{"compound": "NiSO4", "space_group": "Cmcm", "system": "temperature: 300", "method": "Boltzmann equation in r²SCAN+U", "average frequency-normalised phonon broadening at 300 K from r2SCAN+U Boltzmann transport calculations [%]": 1.22, "proportion of κ_lat due to intermode phonon tunnelling at 300 K (Boltzmann transport, r²SCAN+U) [%]": 2.08}
{"compound": "monoclinic VMg3O4", "space_group": "P2/c, monoclinic", "method": "Boltzmann equation in r²SCAN+U", "average frequency-normalised phonon broadening at 300 K from r2SCAN+U Boltzmann transport calculations [%]": 0.70}